Relaxed structures from a DFT study of the aqueous cleavage of the Ge-O bond of GeH2(GeH3)-OH (a cluster model of germanium) by HF with H3O⁺; 3 further explicit waters, its parts already together

They can include metastable forms and fragments. Learned potentials proposed many of the starting structures.

The products' complex (1 F, 2 Ge, 16 H and 5 O atoms, charge +1, singlet), relaxed in B3LYP-D4 in a continuum of water:
24
pbc="F F F"
Ge 1.779 0.307 1.807
Ge -0.505 1.131 2.012
O -0.827 -1.596 -1.452
F -0.895 1.931 0.39
O 1.083 2.027 -1.57
O -2.448 0.391 -1.282
O 1.445 -0.611 -2.023
O -0.714 -2.714 0.885
H 2.268 -0.047 3.222
H 2.653 1.421 1.209
H 1.807 -0.939 0.912
H -1.632 0.088 2.101
H -0.735 2.306 2.976
H -0.793 -2.029 -0.531
H 0.415 2.075 -0.857
H 1.872 2.45 -1.197
H 1.367 0.367 -1.85
H -1.482 -0.809 -1.406
H -2.597 0.827 -2.136
H -1.978 1.05 -0.729
H 2.101 -0.928 -1.382
H 0.113 -1.21 -1.671
H -0.921 -2.072 1.585
H -1.375 -3.417 0.986

The reactants' complex (1 F, 2 Ge, 16 H and 5 O atoms, charge +1, singlet), relaxed in B3LYP-D4 in a continuum of water:
24
pbc="F F F"
Ge 2.884 -1.355 0.178
Ge 0.58 -0.611 -0.047
O 0.757 0.931 -1.263
F 0.015 -2.581 1.46
O -2.349 -2.195 1.563
O 2.7 2.515 -0.564
O -3.16 -0.009 0.231
O -1.689 1.901 -1.311
H 3.006 -2.775 -0.397
H 3.801 -0.39 -0.593
H 3.253 -1.356 1.67
H -0.082 0.108 1.132
H -0.388 -1.387 -0.939
H -0.125 1.409 -1.335
H -2.644 -2.045 2.476
H -1.009 -2.422 1.527
H -2.605 0.608 -0.294
H 1.473 1.594 -0.987
H 3.44 1.915 -0.369
H 2.535 2.984 0.27
H -3.914 -0.217 -0.342
H -2.598 -1.371 1.056
H -1.81 2.783 -0.921
H -2.072 1.966 -2.202
